Computed values

[r2SCAN on HSE06 geometries] m-hafnium dioxide, Hf self-interstitial, q = +3, S = 1/2, approximately C1 symmetry: net spin on all the Hf atoms = 0.73 electrons, net spin on all the O atoms = 0.27 electrons